amorphous oxide with a metal composition of In:Ga:Zn = 2:1:1, O atom (bonded to 2 In, 1 Ga and 1 Zn at 1.97 to 2.23 Å), defect-free, quenched sample 8 by r2SCAN with semicore states (remark: such values missed their lab check; a learned potential made the glass) => quadrupole coupling C_Q of ¹⁷O 1.65 MHz
amorphous InGaO_x (In/Ga = 1/2), O atom (bonded to 1 In and 2 Ga; 3.51 Å from the defect) at interstitial H (charge -1; as a hydroxyl; nearest metals Ga at 2.4 Å, Ga at 2.5 Å, Ga at 2.8 Å, In at 2.9 Å and In at 3.2 Å) by LAK on r2SCAN geometries (remark: such values missed their lab check; a learned potential made the glass; metals trap two of the electrons, and in HSE06 such forms are almost never as stable as charge +1; includes a lasting rearrangement of the glass) => quadrupole coupling C_Q of ¹⁷O 4.10 MHz
amorphous In-Ga-Zn oxide (In:Ga:Zn = 2:3:1), O atom (bonded to 1 In and 2 Ga; 2.33 Å from the defect) at an O vacancy (charge +2; the missing O was bonded to 4 In; nearest metals In at 2.2 Å, In at 2.4 Å, In at 2.6 Å, Ga at 2.7 Å and In at 2.8 Å) by LAK on r2SCAN geometries (remark: such values missed their lab check; a learned potential made the glass) => quadrupole coupling C_Q of ¹⁷O 4.08 MHz
amorphous Ga-Zn oxide (Ga:Zn = 1:1), O atom (bonded to 2 Ga and 1 Zn at 1.81 to 1.98 Å), defect-free, quenched sample 3 by LAK on r2SCAN geometries (remark: such values missed their lab check; a learned potential made the glass) => quadrupole coupling C_Q of ¹⁷O 4.77 MHz
amorphous In-Zn oxide (In:Zn = 1:2), O atom (bonded to 3 In and 2 Zn; to 2 In and 2 Zn without the defect; 3.18 Å from the defect) at an O vacancy holding one H (charge +1; as H on metal; the missing O was bonded to 3 In and 2 Zn; nearest metals Zn at 1.9 Å, In at 2.1 Å, In at 2.5 Å, In at 2.7 Å and Zn at 2.7 Å) by HSE06 on r2SCAN geometries (remark: such values missed their lab check; a learned potential made the glass) => quadrupole coupling C_Q of ¹⁷O 3.97 MHz
amorphous GaZnO_x (Ga/Zn = 1/2), O atom (bonded to 1 Ga and 3 Zn; to 4 Zn without the defect; 3.75 Å from the defect) at interstitial H (charge +1; as a hydroxyl; nearest metals Zn at 2.3 Å, Zn at 2.4 Å, Ga at 2.6 Å, Zn at 2.7 Å and Zn at 3.1 Å) by LAK on r2SCAN geometries (remark: such values missed their lab check; a learned potential made the glass; includes a lasting rearrangement of the glass) => quadrupole coupling C_Q of ¹⁷O -2.12 MHz
amorphous oxide with a metal composition of In:Ga:Zn = 1:3:6, O atom (neighbours Ga at 1.91 Å (which has 4 O), Zn at 1.92 Å (3 O), Zn at 2.07 Å (4 O), Zn at 2.39 Å (5 O); 2.42 Å from the defect) at an O vacancy holding one H (charge +1; as H on metal; the missing O was bonded to 1 Ga and 3 Zn; nearest metals Ga at 1.7 Å, Zn at 2.0 Å, Zn at 2.1 Å, Zn at 2.6 Å and Zn at 3.4 Å) by LAK on r2SCAN geometries (remark: such values missed their lab check; a learned potential made the glass) => quadrupole coupling C_Q of ¹⁷O 4.14 MHz, field-gradient asymmetry η 0.64
amorphous GaZnO_x (Ga/Zn = 2/1), O atom (bonded to 1 Ga and 2 Zn at 1.84 to 1.95 Å), defect-free, quenched sample 4 by LAK on r2SCAN geometries (remark: such values missed their lab check; a learned potential made the glass) => quadrupole coupling C_Q of ¹⁷O 5.05 MHz